{"formula": "Y-doped m-Hf₀.₅Zr₀.₅O₂ (P21/c), 6.25 cat% Y, with 1.56% compensating O vacancies", "case": "on a (111) polar-phase template at +1% epitaxial strain, in its own energetically favored orientation, one Hf₁₅Zr₁₅Y₂O₆₃ quasirandom configuration", "xc": "r²SCAN+rVV10", "remark": "the monoclinic phase is strongly distorted", "mean Born effective charge of Y [e]": 3.95, "mean Born effective charge of Hf [e]": 5.21, "mean Born effective charge of Zr [e]": 5.29, "mean Born effective charge of O [e]": -2.62}
{"formula": "polar orthorhombic (Pca21) ZrO₂ with Y on 6.25% of the cation sites and compensating vacancies on 1.56% of the O sites", "case": "(111) film, equibiaxial strain -1%, one SQS realization, cell contents Zr₃₀Y₂O₆₃", "xc": "r²SCAN+rVV10", "mean Born effective charge of Y [e]": 3.99, "mean Born effective charge of Zr [e]": 5.34, "mean Born effective charge of O [e]": -2.67}